First-principles data

According to r2SCAN, Cs2SnBrCl3I2 [Fmm2] has an energy of mixing ΔE_mix (reference states: Cs2SnBr4I2 and Cs2SnCl4I2, both in space group I4/mmm) of 2.135 meV/atom.